Computed values

the study of a defect (r²SCAN, against HSE06's band edges, with one trapped carrier's self-interaction removed) predicts that a Tl vacancy defect (VTl) in rhombohedral TlAlO₂ in R32 has a mid-gap defect formation energy in the most favourable chemical-potential limit of -0.21 eV.
the study of a defect (r²SCAN, against HSE06's band edges) predicts that Ca at the Na position (CaNa) in rhombohedral NaAlS₂ in R3̄m has a mid-gap defect formation energy in the most favourable chemical-potential limit of 0.18 eV.